Within TASK, a Si vacancy with added 2 H near the interface of nitrided SiO2 on 4H-SiC(11-20) (interface 1, 2.2 Å inside the 4H-SiC) (remark: one site in one model; a metastable level in HSE06; the passivant doesn't stay bonded at the defect; the defect moves or rebonds away from this site; includes a wider rearrangement of the stack; its rebonding leaves an atom further out short of a bond; its depth differs with its charge; the same calculation in HSE06 missed its lab check) is found to have a +4/+3 trap level above the valence band edge of 4H-SiC of 0.37 eV.